First-principles data

At the r2SCAN+rVV10 level, Rb3BiBr6 in P21/c shows a net magnetic moment μ of 0.00 μB/atom.

At the r2SCAN+rVV10 level, As in Cmce shows a net magnetic moment μ of 0.00 μB/atom.

According to r2SCAN, KRuO₂F in #88 has a net magnetic moment μ of 0.00 μB/atom.

At the r2SCAN level, LiBeH₃ in #15 shows a net magnetic moment μ of 0.00 μB/atom.

At the r2SCAN level, BOBr in #176 shows a net magnetic moment μ of 0.00 μB/atom.

At the PBE level, ThMn12-type YFe₁₂ shows a net magnetic moment μ of 1.98 μB/atom.

At the r2SCAN+rVV10 level, CrS in #63 (remark: the magnetic order is undecided) shows a net magnetic moment μ of 0.00 μB/atom.

At the r2SCAN level, ThMgAl in Imma shows a net magnetic moment μ of 0.00 μB/atom.

According to r2SCAN+U, KVO₃ in #57 has a net magnetic moment μ of 0.00 μB/atom.

According to r2SCAN, Tc₃Al in #225 has a net magnetic moment μ of 0.00 μB/atom.

At the PBE level, L12 Mn₃Ge shows a net magnetic moment μ of 0.37 μB/atom. Experiment gives Mn3Ge (D0_22, I4/mmm) a saturation moment per atom of 0.23 μB (298 K, composition Mn3.4Ge).

According to PBE, K₃I₃F₁₀ in #65 has a net magnetic moment μ of 0.00 μB/atom.

At the PBE level, WMoSi₄ in #180 shows a net magnetic moment μ of 0.00 μB/atom.

According to HSE06, CdTe has a net magnetic moment μ of 0.00 μB/atom.

At the r2SCAN+rVV10 level, Hg₃Au₂S₄ in #21 shows a net magnetic moment μ of 0.00 μB/atom.

At the r2SCAN level, MgNi₃B₂ in #191 shows a net magnetic moment μ of 0.00 μB/atom.

At the r2SCAN+U level, LiMn3O2(BO3) in Ama2 shows a net magnetic moment μ of 0.00 μB/atom.

At the r2SCAN+U level, Na₂FeO₃ in #36 shows a net magnetic moment μ of 0.00 μB/atom.

At the HSEsol level, GaAlSb₂ in #115 shows a net magnetic moment μ of 0.00 μB/atom.

According to r2SCAN, Na5Mn5P4N in C2/m has a net magnetic moment μ of 0.00 μB/atom.

According to r2SCAN+rVV10, RuReCl₆ in #58 has a net magnetic moment μ of 0.00 μB/atom.

At the r2SCAN level, HfZrN2 in P4/mmm shows a net magnetic moment μ of 0.00 μB/atom.

At the r2SCAN level, Ir₄BiAs₃ in #44 shows a net magnetic moment μ of 0.00 μB/atom.

At the r2SCAN level, alpha-AgVO3 in C2/c shows a net magnetic moment μ of 0.00 μB/atom.